First-principles data

- gaseous WO2Br2⁻, doublet, anion of: dibromodioxotungsten: ωB97X-D3(BJ) ZPE correction 0.204 eV, lowest normal-mode frequency (harmonic) 82 cm-1, highest vibrational frequency in the harmonic approximation 1018 cm-1
- two-atom system of uncharged O and Ta in free space, lowest state found, impact parameter b = 0, vs. Ecm: scalar-relativistic MP2 (remark: not checked against measurements) distance of closest approach r0 at E = 300 eV 0.672 angstrom, distance of closest approach r0 at E = 1000 eV 0.4746 angstrom, distance of closest approach r0 at E = 3000 eV 0.3232 angstrom
- Σ5 (430)/(100)[001] asymmetric tilt grain boundary in fluorite NiSi2: RPBE (remark: not checked against measurements) W_sep (work of separation) 1.44 J m-2
- SiH₂⁻ formation from gaseous SiH₂(OH₂) by electron-induced dipolar dissociation with loss of H₂O⁺: B2GP-PLYP-D3(BJ)//ωB97X-D3(BJ) (remark: not checked against measurements) Eth (thermochemical, 0 K) 12.00 eV
- fluorinated monoclinic HfO2(-111), with 18.3 F per nm², ligand transfer F* + Sn(acac)2 → acac* + SnF(acac), which hands acac to a top Hf atom (originally bonded to 5 F and 3 O), 1.31 nm² cell: ωB97M-V//r2SCAN+rVV10 (remark: r2SCAN+rVV10 missed its lab check on barriers; a lower path may exist; crowded by its periodic images; the starting site has a lower form; the surface is metastable, as it has a lower form) activation barrier relative to the adsorbed state 0.23 eV, energy of the transition state relative to the isolated reactants -0.67 eV, barrier for the reverse step, starting from the adsorbed products 1.40 eV
- reaction Ti(N(CH3)2)2Cl2* + H* → Ti(N(CH3)2)2Cl* + HCl* on Al-terminated Al3Ti(110): rev-vdW-DF2 (remark: this method missed its lab check) ETS − EIS, with the reactants adsorbed separately as the initial state 1.87 eV
- non-crystalline SiC hydrogenated to 42 at.% H (cell formula Si₄₀C₄₄H₆₀), reaction Si-CH3 + NH3 → Si-NH2 + CH4 of one molecule with one Si-CH3 bond, at a representative 1.88 Å Si–C bond, with the attacked Si coordinated by 4 C, and the leaving C by 3 H and 1 Si at 106°, 108° and 120° to that bond: transition-state theory on r2SCAN+rVV10 (remark: not checked against measurements; the glass is a bond-switching model; no tunnelling or back reaction) pre-exponential factor including the ZPE term at 25 °C (log10 of the value in s⁻¹) 14.5, intrinsic rate constant at 400 °C with the molecule in place at the bond (log10 of the value in s⁻¹) -5.7, log10 of the reaction rate per bond in s⁻¹ at 400 °C, in equilibrium with the gas at 1 bar -13.7, pre-exponential factor including the ZPE term at 400 °C (log10 of the value in s⁻¹) 13.4, intrinsic rate constant at 900 °C with the molecule in place at the bond (log10 of the value in s⁻¹) 2.1, log10 of the reaction rate per bond in s⁻¹ at 900 °C, in equilibrium with the gas at 1 bar -5.5
- surface dissociation step CH₂* + * → CH* + H* on Hf/N-terminated HfN(100): optB88-vdW//rev-vdW-DF2 (remark: the same calculation in rev-vdW-DF2 missed its lab check; the program warned about an electronic state) activation barrier relative to the adsorbed reactant 1.73 eV
- TiAl (P4/mmm), (111) surface plane, L10 structure, 16.2 Å slab, relaxed in the 1×1 cell, cut between atomic planes 2.31 Å apart, with Ti and Al outermost on both sides, for the Ti atom 2.39 Å below the outermost atom: r²SCAN (remark: r2SCAN probably overstates the clean faces' magnetism) out-of-plane displacement Δz from the bulk site (positive outward) 0.00 angstrom, magnitude of the lateral shift from the unrelaxed bulk position 0.02 angstrom, net Bader charge 0.74 e, d_min(Ti-Ti) 2.697 angstrom, magnetic moment on the atom 0.31 μB
- β-Si₃N₄(0001) with 6.0 NH₂/nm² and 6.0 NH/nm², band of the rock of NH2 bonded to Si (one mode per cell) at the reacting site after the step N-H* + SiH3(NiPr2) → N-SiH3* + HNiPr2, computational cell 1.5 nm² in area: rev-vdW-DF2 (remark: such values missed their lab check in r2SCAN+rVV10; the product may have lower forms; less sure, as it couples to atoms that were held) ν̃_harm 840 cm-1
- polar orthorhombic (Pca21) HfO2 with La on 12.5% of the cation sites and compensating vacancies on 3.12% of the O sites, (001) film at 0% biaxial strain, one quasi-random Hf28La4O62 cell, single domain, axis 1 the long one and 3 along the polarization as counted from fluorite: r²SCAN (remark: not checked against measurements) C11 294 GPa, C22 357 GPa, C33 373 GPa, C23 130 GPa, C13 105 GPa, C12 121 GPa
- gas-phase dissociation EtSH → CH3CH2S + H, parent molecule: ethanethiol: r2SCAN-D4//ωB97X-D3(BJ) (remark: not checked against measurements) bond dissociation energy D_0 3.56 eV
- α-quartz SiO2 (P3221), Ge on Si's site next to a vacancy of O, charge -1, spin 1/2, about C1 symmetry, nucleus: Ge with 3 O at 1.84 to 1.87 Å and 1 Si at 2.62 Å, part of the defect and with the most spin: PBEsol on HSE06 geometries (remark: a lower, rearranged state exists; the isotropic part lacks core polarization) isotropic component of the germanium-73 hyperfine tensor -483 MHz, anisotropic ⁷³Ge hyperfine coupling constant b (A∥ = a + 2b) -9.14 MHz
- a-InGaZnO (In:Ga:Zn = 3:2:1), Ga atom (neighbours O at 1.83, 1.83 and 1.83 Å; nearest metal In at 3.06 Å; 2.01 Å from the defect) at an O vacancy (charge +1; the missing O was bonded to 1 In, 2 Ga and 1 Zn; nearest metals In at 2.0 Å, Ga at 2.0 Å, Zn at 2.5 Å, Ga at 2.5 Å and Ga at 3.5 Å): HSE06 on r2SCAN geometries (remark: not checked against measurements; a learned potential made the glass; this method's Ga and In couplings were 30 to 70% too small in two measured radicals; the isotropic part lacks core polarization; this form is never the stable one in HSE06) a_iso for ⁶⁹Ga 630 MHz, ⁶⁹Ga principal hyperfine coupling (smallest in magnitude) 578 MHz, gallium-69 principal hyperfine parameter A of intermediate magnitude 581 MHz, largest-magnitude principal value of the ⁶⁹Ga hyperfine tensor 730 MHz
- gaseous Mo(NtBu)2(NH2)2, name: diamidobis(tert-butylimido)molybdenum: ωB97M-V//ωB97X-D3(BJ) N 2p weight in the hole orbital created by vertical ionization 88 %, C 2p weight in the hole orbital created by vertical ionization 5 %, r_rms of the orbital vacated on vertical ionisation 2.3 angstrom
- bare Ge(001)-2×1, band of the Si-H stretch of SiH3 bonded to Si (the higher in wavenumber of 2 such; one mode per cell) at the reacting site after the step Si2H6(g) → Si2H5* + H* (at neighbouring atoms of two dimers in one row (bare Ge and bare Ge)), computational cell 2.6 nm² in area: r2SCAN+rVV10 (remark: not checked against measurements; this method's intensities are noisy on Si and Ge, and weak ones by twofold or more; the product may have lower forms) IR band intensity per simulation cell (electric field along the surface normal) 1.1 km/mol
- a (110) superlattice of rutile TiO2 and SiO2, 2 and 1 cation planes in turn, stress-free, space group Cmcm: DD-PBE0 on r2SCAN+rVV10 geometries (remark: not checked against measurements; functionals give different space groups; one mode may be slightly unstable) calculated energy band gap 2.83 eV
- N_O in amorphous In-Ga-Zn-O (In:Ga:Zn = 1:4:1), at an O site with original bond lengths of 1.81 and 1.91 Å (Ga–O) and 2.12 Å (In–O): HSE06 (remark: a learned potential made the glass; not checked against measurements, and a related check on crystals missed; the RPA puts such levels lower in energy; one site in one model) Ec − ε(1+/1-) 1.07 eV
- hexagonal GaN, nitrogen vacancy adjacent to a hydrogen interstitial, charge 0, Cs symmetry, local vibrational mode: the 3rd highest of 3, a bend or wag of H across its bonds to Ga and Ga: HSE06 at r2SCAN's lattice ν_harm 806 cm-1
- reaction Ru(Me-amd)* → Ru(CH3NC(CH3)NCH2)* + H* on Ru/Si-terminated CsCl-type RuSi(110), Me-amd: N,N'-dimethylacetamidinate: optB88-vdW//rev-vdW-DF2 (remark: the same calculation in rev-vdW-DF2 missed its lab check) activation barrier relative to the adsorbed reactant 0.97 eV
- gaseous SiHCl2, name: dichlorosilyl radical: binary-encounter-Bethe (BEB) theory on Hartree-Fock orbitals with an ωB97M-V threshold (remark: not checked against measurements) total electron-impact ionization cross section at 10 eV 0.145 Å², total electron-impact ionization cross section at 12 eV 0.388 Å², total electron-impact ionization cross section at 15 eV 1.28 Å², total electron-impact ionization cross section at 20 eV 3.67 Å², total electron-impact ionization cross section at 30 eV 6.83 Å², total electron-impact ionization cross section at 50 eV 9.19 Å²
- pristine (100) surface of TiN, MoCl5 adsorbed on a full inhibitor layer of pyrrole (bound by pyrrole → C4H4N* + ½ H2; 3.9 per nm²), less one molecule per cell,, cell footprint 1.78 nm², gas pressure set to 10 Pa: transition-state theory on rev-vdW-DF2//r2SCAN+rVV10 (remark: not checked against measurements; with estimated vibrations) log10 θeq of the intact molecule at 400 °C, neglecting reactions -0.4
- dissociative electron attachment to gas-phase NbFCl₂ yielding NbFCl⁻ + Cl: ωB97M-V//ωB97X-D3(BJ) (remark: not checked against measurements; a ground state's spin is unsure) Eth (thermochemical, 0 K) 3.18 eV
- the reaction Ru(hfac)(CO)2* → Ru(CO)2* + hfac* on Ru(0001), hfac: hexafluoroacetylacetonate: harmonic transition-state theory on r2SCAN+rVV10//rev-vdW-DF2 (remark: the same calculation in rev-vdW-DF2 missed its lab check on barriers; the saddle has no imaginary mode on a rigid slab; the barrier may be too low, as DFT didn't follow the whole path) log10 of the rate constant of the forward reaction in s⁻¹ at 200 °C 6.1, log10 of the rate constant of the forward reaction in s⁻¹ at 300 °C 7.4, log10 of the rate constant of the forward reaction in s⁻¹ at 400 °C 8.2, log10 of the backward rate constant in site⁻¹ s⁻¹ at 300 °C and unit coverages 7.1
- hydroxyl-covered α-Al₂O₃(0001) surface bearing 15.3 bridging OH groups nm⁻², reaction O-H* + AlMe3 → O-AlMe2* + CH4 (first ligand exchange), slab model with a 1.37 nm² lateral cell: ωB97M-V//r2SCAN+rVV10 (remark: not checked against measurements) adsorption energy before reaction, E(adsorbed) − E(separated) -1.71 eV, reaction energy after desorption of the gaseous product, relative to the separated reactants -2.53 eV, reaction energy to the adsorbed product state, referenced to the separated reactants, before desorption -2.77 eV, desorption energy E_des (gaseous product) 0.24 eV
- layered hexagonal (held flat) AlN with Ga on 33.3% of the cation sites, stress-free, one quasi-random Al32Ga16N48 cell: GGA-PBEsol a-axis lattice constant 3.304 angstrom, unit-cell dimension along the c axis 4.327 angstrom
- polar Pca2₁ ZrO₂ containing Cd on 6.25% of cation sites together with compensating O-site vacancies on 3.12% of O sites, fully relaxed, single Zr₃₀Cd₂O₆₂ SQS: r²SCAN (remark: not checked against measurements) a-axis lattice constant 5.286 angstrom, lattice constant b 5.071 angstrom, unit-cell dimension along the c axis 5.136 angstrom
- Al_Hf in the TiN(001)–m-HfO₂(010)–TiN(001) capacitor stack with 3.7 surplus O per nm², site in the monoclinic-phase HfO₂ film with 6 O bonds, 3.3 Å from the electrode's outermost plane at interface 1, 9.4×10¹³ cm⁻²: LAK (remark: one site in one model; not checked against measurements) defect formation energy, Fermi level at that of the electrode, fcc Al and hcp Hf references 1.47 eV
- sinoite (Si₂N₂O), carbon-for-nitrogen substitution adjacent to the oxygen vacancy, charge +1, atom: Si with 1 C at 1.67 Å and 2 N at 1.68 Å, 1.7 Å from the defect: r²SCAN ground-state Bader charge of Si 2.79 e, change in Si Bader charge relative to the perfect crystal -0.34 e
- HF/GaAs(110) (6.7 molecules nm⁻² adsorbed on the clean surface), reaction HF(g) → HF(surface, split or whole), periodic surface cell, 1.35 nm² in area: rev-vdW-DF2//r2SCAN+rVV10 (remark: r2SCAN+rVV10 missed its lab check on metals) average reaction energy from zero to this coverage -0.73 eV, average ΔE of reaction over the coverage range from 4.4 per nm² to the present coverage -0.44 eV
- gaseous Si(NEt2)2, name: bis(diethylamido)silicon: ωB97X-D3(BJ) centre-to-ligand Si–N distance 1.728 angstrom, N–Si–N interatomic angle 106 degrees
- a-InGaZnO (In:Ga:Zn = 2:1:1), Zn atom (bonded to 4 O; 3.80 Å from the defect) at interstitial H (charge -1; as H on metal; nearest metals Zn at 1.7 Å, In at 1.9 Å, In at 2.6 Å, Zn at 2.7 Å and In at 3.0 Å): HSE06 on r2SCAN geometries (remark: such values missed their lab check; a learned potential made the glass; usually not the lowest form at this charge) ⁶⁷Zn quadrupole coupling C_Q (eQV_zz/h) 17.0 MHz